formula & symmetry & functional & result \\
\hline
Mg2Zr2Nb3B12 & R-3m & r²SCAN & mass per unit volume 5.44 g cm⁻³; decomposition energy (negative if stable) 31 meV/atom; cohesive energy of the solid 6.43 eV per atom; density of states at the Fermi level 0.26 per eV per atom \\
SiGeO4 with the CAN topology and 12 –CF2– linkages & - & PBE perturbation theory for the electronic part and Born charges, with r2SCAN-D4 force constants & DC dielectric constant 3.76 \\
α-strontium orthophosphate & R-3m & PBEsol ΔSCF & Stokes shift of the Ce³⁺ emission 0.43 eV \\
Cu2As & P4/nmm & r²SCAN & enthalpy of formation 0.01 eV per atom \\